{"compound": "Au1 Cu1 In4", "space_group": "P4/mmm, no. 123", "method": "LAK", "remark": "doubtful: it includes the strain energy of another functional's geometry", "formation enthalpy [eV atom⁻¹]": -0.14}
{"compound": "As6 Cd1 Ge3 Mg1 Zn1", "space_group": "P1, no. 1", "method": "r2SCAN+SOC", "mean density of states in a window of roughly ±0.4 eV centred on EF [states/eV per atom]": 0.124, "energy of mixing ΔE_mix (reference states: MgZn₂Ge₃As₆ and MgCd₂Ge₃As₆, both in space group C2) [meV per atom]": 4.191}
{"compound": "Bi1 Fe1 O6 Pb1 Sr1", "space_group": "F4̄3m, no. 216", "method": "vdW-DF", "remark": "not the ground state; doubtful: the result may owe much to the strain of another method's geometry", "magnetic moment per atom [μ_B/atom]": 0.29}
{"compound": "H1 Mg1 P1 Ra1", "space_group": "P3m1, no. 156", "system": "+0.5% biaxial strain in the (0001) plane", "method": "PET-MAD-S 1.6+D3(BJ) (machine-learned potential)", "lowest zone-center optical phonon frequency (negative if imaginary) [cm^-1]": 107.4}
{"compound": "Al2 C1 V6", "space_group": "Immm, no. 71", "method": "vdW-DF3-opt1", "calculated energy gap [eV]": 0.00}
{"compound": "SrCaCu2Si2", "space_group": "P4mm", "method": "PET-OMat-S (machine-learned potential)", "elastic constant C44 [GPa]": 35.25, "Hill-averaged Poisson ratio": 0.229, "isotropic aggregate VP [km/s]": 4.772, "transverse wave speed cT in a polycrystalline solid [km/s]": 2.829, "θD^el [K]": 339.8}
{"compound": "Ga1 Ir2 Sc1", "space_group": "Fm3̄m, no. 225", "system": "+1% biaxial strain in the (110) plane", "method": "DFT (PBEsol)", "mean density of states in a window of roughly ±0.2 eV centred on EF [states/eV per atom]": 0.114, "E(ε) − E(0) [meV per atom]": 3.402, "⟨σ∥⟩ (tension positive) [GPa]": 3.628}
{"compound": "Cu2 Ga1 Zr1", "space_group": "Fm3̄m, no. 225", "system": "-1.5% uniaxial strain along [111]", "method": "SevenNet-0 (machine-learned potential)", "remark": "without LO-TO splitting", "highest phonon wavenumber at q = 0 (without LO–TO splitting) [cm^-1]": 177}
{"compound": "Au1 Ga2 Zr1", "space_group": "P4/mmm, no. 123", "method": "DFT (r2SCAN)", "ρ(300 K) [μΩ-cm]": 19.1}
{"compound": "Al1 Ga1 N2", "space_group": "I4̄2d, no. 122", "system": "-1.5% biaxial strain in the (001) plane", "method": "PET-OMat-S (machine-learned potential)", "lowest zone-center optical phonon frequency (negative if imaginary) [cm^-1]": 210.1, "mean phonon thermal conductivity κph at a temperature of 300 K [W/(m·K)]": 90.35, "phonon thermal conductivity κph in the plane normal to c at 300 K [W/(m·K)]": 87.02, "lattice contribution to the c-axis thermal conductivity at 300 K [W/(m·K)]": 97.00, "Tr(κL)/3 at 300 K with zero isotopic mass variance [W/(m·K)]": 95.14}
{"compound": "Bi2 In1 S3 Sc6", "space_group": "C2/m, no. 12", "method": "DFT (PBEsol)", "atomic volume [Å³/atom]": 20.7}
{"compound": "Mg3CdO4", "space_group": "R-3m", "method": "DFT (LDA)", "formation enthalpy [eV atom⁻¹]": -2.77}